First-principles data

Crystal, Symmetry, Case, Method, Remark, Result
germanium-I, -, vacancy-fluorine pair (V_{Ge}–F_{i}), HSE, -, donor level (+/0) above Ev 0.05 eV; donor level (+/0) below Ec 0.70 eV; acceptor level (0/-) above Ev 0.32 eV; acceptor level (0/-) below Ec 0.43 eV; double acceptor level (-/2-) above Ev 0.54 eV; double acceptor level (-/2-) below Ec 0.21 eV
β-gallium sesquioxide, -, iron-magnesium pair (Fe_{Ga}–Mg_{Ga}), r²SCAN, -, complex binding energy for Fe_{Ga} (q = +1) + Mg_{Ga} (q = 0) ⇌ (Fe_{Ga}–Mg_{Ga}) (q = +1) (energy released on pairing) 0.80 eV; complex binding energy for Fe_{Ga} (q = 0) + Mg_{Ga} (q = 0) ⇌ (Fe_{Ga}–Mg_{Ga}) (q = 0) (energy released on pairing) 0.83 eV; complex binding energy for Fe_{Ga} (q = 0) + Mg_{Ga} (q = -1) ⇌ (Fe_{Ga}–Mg_{Ga}) (q = -1) (energy released on pairing) 0.05 eV
Ba2InTaO6 (barium indium tantalate), No. 225, barium vacancy, r²SCAN with HSE06 band edges, further charges may be stable, ZPL position for electron capture by a center of charge -1 5.10 eV; reorganization energy for electron capture by the q = -1 defect 1.11 eV; average phonon energy for electron capture in charge state -1 48 meV; lower limit on the Huang–Rhys factor for electron capture by a center of charge -1 23.1; configuration-coordinate crossing-point barrier for electron capture by the -1 charge state 3.61 eV; emission maximum assuming radiative electron capture by a center of charge -1 3.99 eV
3C-gallium monophosphide, -, magnesium-nitrogen pair (Mg_{Ga}–N_{P}), HSE, shallow levels aren't counted, energetically favoured charge state throughout the gap -1 e
olivine-type magnesium thioaluminate, -, "magnesium vacancy, optimal growth conditions for forming the defect", r²SCAN with HSE06 band edges, further charges may be stable, energy of defect formation with the Fermi level at the gap centre 0.91 eV
(103)-oriented Ba2Mn3Sb2O2 surface, No. 139, "top layer a half layer of MnO, then BaMn", r²SCAN, -, outward relaxation of surface Mn atoms relative to the slab center -0.41 angstrom; outward relaxation of surface O atoms relative to the slab center -0.29 angstrom
bismuth iridium sulfide BiIrS2, No. 156, -, r²SCAN+rVV10, -, "out-of-plane distance between a layer's outermost nuclei 4.99 angstrom; monolayer strain on release from the crystal 0.0 %; interlayer d-spacing of the bulk 7.87 angstrom; d_min (interlayer, atom to atom) 3.48 angstrom"
silver bismuth fluoride Ag6BiF12, No. 2, "(001)-oriented surface, top layer F, then Ag and F", r²SCAN, -, m_loc of the uppermost Ag sites 0.45 μB
stibioclaudetite (SbAsO3), No. 14, antimony vacancy, HSE, -, transition level (+/-) above Ev 2.01 eV; transition level (+/-) below Ec 2.48 eV; transition level (-/3-) above Ev 2.37 eV; transition level (-/3-) below Ec 2.13 eV
Al5C3N, No. 186, "neutral carbon vacancy, 2b site (1/3, 2/3, 0.98), C-rich conditions", r²SCAN, -, ΔM_tot 0.0 μB
(11-20)-oriented CdGaSbS surface, No. 160, "top layer CdGaSbS, then CdGaSbS, from the bulk band edges", r²SCAN+rVV10, -, VBM depth below vacuum 4.9 eV
TbRhIn, P-62m, "(0001) surface, ending in Tb3Rh over Rh2In3 and, on the other side, ending in Rh2In3 over Tb3Rh", r²SCAN, -, average surface formation energy 1.36 J m-2; isotropic part of the mean tensile surface stress 0.8 N/m